1. ordered In0.75Al0.25As (P-43m, cubic), Ta-on-Al substitution, atomically ordered alloy: DFT-HSE06 zero phonon line (electron capture at charge +2) 0.57 eV, relaxation energy (electron capture at charge +2) 0.10 eV, mean phonon energy (electron capture at charge +2) 24 meV, lower bound on the Huang Rhys factor (electron capture at charge +2) 4.1, classical barrier to nonradiative capture (electron capture at charge +2) 0.55 eV, emission peak if radiative (electron capture at charge +2) 0.47 eV
2. oxygen-deficient monoclinic HfO2 (P21/c) with Al at a cation fraction of 12.5%, compensating vacancies at 3.12% of the oxygen positions and plane-by-plane dopant filling of contiguous cation planes normal to the polar cell's b axis, relaxed lattice, Hf28Al4O62 simulation cell: HSE06 on r²SCAN+rVV10 geometries (remark: not checked against measurements) highest filled level relative to the polar Pca21 phase's (aligned at the anions) 0.16 eV, lowest empty level relative to the polar Pca21 phase's (aligned at the anions) 0.29 eV
3. CH3C(C)N on the mixed aluminum/nickel-terminated NiAl (110) surface: rev-vdW-DF2 shortest bond from adsorbate C to surface Ni 1.91 Å, shortest bond from adsorbate C to surface Al 1.97 Å, shortest bond from adsorbate N to surface Al 1.93 Å, shortest bond from adsorbate N to surface Ni 2.03 Å, longest C-C bond length within the adsorbate 1.50 Å, C-H bond length within the adsorbate 1.10 Å
4. reduced-density amorphous InGaZnO4 (ρ = 5.53 g cm⁻³), Ga atom (neighbours O at 1.82, 1.85 and 1.87 Å; H at 1.60 Å; nearest metal Zn at 2.88 Å; 1.6 Å from the defect) at an O vacancy holding two H (charge +2; as one H on metal and a hydroxyl; the missing O was bonded to 1 In and 2 Ga; nearest metals Ga at 1.7 Å, In at 2.2 Å, Ga at 2.5 Å, Zn at 3.0 Å and Ga at 3.5 Å): DFT-r2SCAN (remark: such values missed their lab check; a learned potential made the glass) quadrupole coupling C_Q of ⁷¹Ga 13.8 MHz, field-gradient asymmetry η 0.69
5. surface decomposition of SiH2I2* to SiHI2* + H* on the Si termination of tetragonal-phase WSi2(112): harmonic transition-state theory on r²SCAN+rVV10//rev-vdW-DF2 (remark: the same calculation in rev-vdW-DF2 missed its lab check on barriers) log10 of the forward rate constant in s⁻¹ (200 °C) 10.4, log10 of the forward rate constant in s⁻¹ (300 °C) 10.8, log10 of the forward rate constant in s⁻¹ (400 °C) 11.1, log10 of the backward rate constant in s⁻¹ (300 °C, per site at unit coverages) -1.8, log10 of the reaction probability per collision from the gas (300 °C) -0.7
6. gaseous SiClBr, name: bromochlorosilylene: binary-encounter-Bethe (BEB) theory on Hartree-Fock orbitals with an ωB97M-V threshold (remark: not checked against measurements) total electron-impact ionization cross section at 10 eV 0.0295 Å², total electron-impact ionization cross section at 12 eV 0.486 Å², total electron-impact ionization cross section at 15 eV 1.97 Å², total electron-impact ionization cross section at 20 eV 4.66 Å², total electron-impact ionization cross section at 30 eV 7.89 Å², total electron-impact ionization cross section at 50 eV 10.1 Å²
7. clean Mo(110), band of the symmetric C-H stretch of CH2 bonded to C and S (one mode per cell) at the reacting site after the step EtSH → SEt* + H* (EtSH dissociates at a bond to H), in-plane cell area of 1.1 nm²: rev-vdW-DF2 (remark: such values missed their lab check in r2SCAN+rVV10; the product may have lower forms) harmonic wavenumber 2962 cm-1
8. the gas-phase dissociative electron attachment e⁻ + SnHMe2 → SnMe2⁻ + H: PBE0-D3(BJ)//ωB97X-D3(BJ) (remark: not checked against measurements) thermochemical threshold energy at 0 K 1.16 eV